1. quartz (silicon dioxide) (P3221), Ag on the Si site, charge -1: r2SCAN mean Bader charge per atom for 4 O atoms lying 2.0 Å from the defect center -1.31 e, mean Bader charge per atom for 2 Si atoms lying 3.1 Å from the defect center 3.21 e, mean Bader charge per atom for 2 Si atoms lying 3.3 Å from the defect center 3.21 e, mean Bader charge per atom for 2 O atoms lying 3.5 Å from the defect center -1.61 e, mean Bader charge per atom for 2 O atoms lying 3.6 Å from the defect center -1.61 e, mean Bader charge per atom for 2 O atoms lying 3.9 Å from the defect center -1.62 e